Calculated properties

Formula & Space group & Theory & λ$_{dip}$ (reflectance) [nm] & Reflectivity at the dip [%] \\
\hline
Mg2Cu7Al12 & P-6 & r2SCAN meta-GGA & 550 & 70 \\
InMoS2 & P63/mmc & r2SCAN+rVV10 & 690 & 27 \\
Co$_2$AlGe & P4/mmm, No. 123 & r2SCAN meta-GGA & 700 & 38 \\
BiHgN & C2/m & r2SCAN+rVV10 & 480 & 39 \\
LaRhSi & P2$_1$3, No. 198 & r2SCAN meta-GGA & 420 & 43 \\
Ni$_3$C (trinickel carbide) & P6$_3$22, No. 182 & r2SCAN meta-GGA & 550 & 43 \\
TaPd$_2$Au$_2$ & C2/m, No. 12 & r2SCAN meta-GGA & 460 & 51 \\
Li$_5$Hg$_3$ & Cmmm, No. 65 & r2SCAN meta-GGA & 700 & 82 \\
SrSnSb$_2$ & I4/mcm, No. 140 & r2SCAN+rVV10 & 440 & 45 \\
LaPd2Ge2 & P4/nmm & r2SCAN meta-GGA & 410 & 31 \\
TiNiPtGa & F$\bar{4}$3m, No. 216 & r2SCAN meta-GGA & 660 & 43 \\
Ti$_2$TaRu & P4/mmm, No. 123 & r2SCAN meta-GGA & 570 & 53 \\